{"compound": "AgBi2O3F", "space_group": "P21/m, #11", "system": "neutral point defect V_O (next to 3 Bi), simulation box of 28 atoms", "method": "r2SCAN", "average outward breathing displacement of the defect's nearest neighbours [Å]": -0.084, "largest displacement of a host atom [Å]": 0.361}
{"compound": "yttrium scandium indium nitride YSc2In3N6", "space_group": "Pmm2, #25", "system": "neutral point defect V_In (site 3 of 3), simulation box of 24 atoms", "method": "r2SCAN", "average outward breathing displacement of the defect's nearest neighbours [Å]": 0.180, "largest displacement of a host atom [Å]": 0.197}
{"compound": "Zn3AsBr2I", "space_group": "Pm, #6", "system": "neutral point defect V_Zn (next to 1 As and 3 Br), simulation box of 28 atoms", "method": "r2SCAN", "average outward breathing displacement of the defect's nearest neighbours [Å]": 0.213, "largest displacement of a host atom [Å]": 0.323}
{"compound": "HfFe6Zn6 intermetallic", "space_group": "C2/m, #12", "system": "neutral point defect V_Zn (site 3 of 3), simulation box of 26 atoms", "method": "r2SCAN", "average outward breathing displacement of the defect's nearest neighbours [Å]": -0.018, "largest displacement of a host atom [Å]": 0.084}
{"compound": "strontium aluminum phosphide SrAl2P2", "space_group": "P63/mmc, #194", "system": "neutral point defect Al_P, simulation box of 40 atoms", "method": "r2SCAN", "average outward breathing displacement of the defect's nearest neighbours [Å]": 0.191, "largest displacement of a host atom [Å]": 0.203}
{"compound": "CaCo2SiP", "space_group": "I4mm", "system": "neutral Si vacancy, 25-atom cell", "method": "r2SCAN", "average outward breathing displacement of the defect's nearest neighbours [Å]": 0.098, "largest displacement of a host atom [Å]": 0.134}
{"compound": "Tl5Se2I", "space_group": "I4/mcm, #140", "system": "neutral point defect V_Se, simulation box of 32 atoms", "method": "r2SCAN", "average outward breathing displacement of the defect's nearest neighbours [Å]": -0.027, "largest displacement of a host atom [Å]": 0.142}
{"compound": "Mg3Zn5S5Se3", "space_group": "P3m1, #156", "system": "neutral point defect V_Zn (site 1 of 5), simulation box of 64 atoms", "method": "r2SCAN", "average outward breathing displacement of the defect's nearest neighbours [Å]": -0.100, "largest displacement of a host atom [Å]": 0.193}
{"compound": "thallium iron chloride Tl3FeCl5", "space_group": "Fmmm, #69", "system": "neutral point defect V_Tl (14-fold site), simulation box of 36 atoms", "method": "PBEsol", "average outward breathing displacement of the defect's nearest neighbours [Å]": 0.045, "largest displacement of a host atom [Å]": 0.341}
{"compound": "Ti4C2PSe", "space_group": "P-6m2", "system": "neutral Ti vacancy (site 1 of 2), 32-atom cell", "method": "r2SCAN", "average outward breathing displacement of the defect's nearest neighbours [Å]": 0.109, "largest displacement of a host atom [Å]": 0.110}
{"compound": "Pt5SSe8Te", "space_group": "P3m1", "system": "neutral Pt vacancy (site 2 of 5), 45-atom cell", "method": "r²SCAN+D3(BJ)", "average outward breathing displacement of the defect's nearest neighbours [Å]": 0.073, "largest displacement of a host atom [Å]": 0.316}
{"compound": "hafnium platinum selenide HfPt4Se10", "space_group": "P-3m1, #164", "system": "neutral point defect V_Se (site 3 of 5), simulation box of 45 atoms", "method": "r²SCAN+D3(BJ)", "average outward breathing displacement of the defect's nearest neighbours [Å]": 0.001, "largest displacement of a host atom [Å]": 0.137}
{"compound": "HgZnS2", "space_group": "Pm", "system": "neutral S vacancy (site 5 of 6), 24-atom cell", "method": "r2SCAN", "average outward breathing displacement of the defect's nearest neighbours [Å]": -0.329, "largest displacement of a host atom [Å]": 0.654}
{"compound": "CuCoNiS4", "space_group": "Imma", "system": "neutral Ni-on-S antisite (next to 1 Co, 1 Cu and 2 Ni), 28-atom cell", "method": "r2SCAN", "average outward breathing displacement of the defect's nearest neighbours [Å]": 0.099, "largest displacement of a host atom [Å]": 0.273}
{"compound": "Al4GeSiO10", "space_group": "Amm2, #38", "system": "neutral point defect V_O (site 5 of 6), simulation box of 48 atoms", "method": "HSE06", "average outward breathing displacement of the defect's nearest neighbours [Å]": -0.118, "largest displacement of a host atom [Å]": 0.463}
{"compound": "HfNi2ZnAl4", "space_group": "I4/mmm", "system": "neutral Ni-on-Zn antisite, 32-atom cell", "method": "r2SCAN", "average outward breathing displacement of the defect's nearest neighbours [Å]": -0.033, "largest displacement of a host atom [Å]": 0.052}